Computed values

Compound  System  Functional  Remark  ΔG°(25 °C) [kJ mol⁻¹]
aqueous conversion of [In(C6H5O7)(H2O)3] (octahedral, singlet, ligand bound by 1 alcohol O and 2 carboxyl O, protonated at carboxyl O) to [In(C6H6O7)(OH)(H2O)2] (octahedral, singlet, ligand bound by 1 alcohol O and 2 carboxyl O, protonated at carboxyl O ×2)  balanced by liquid water; ligand, in any protonation state: citrate  LC-ωPBE-D3(BJ)/SMD//B3LYP-D4 with no outer waters  not checked against measurements  19.4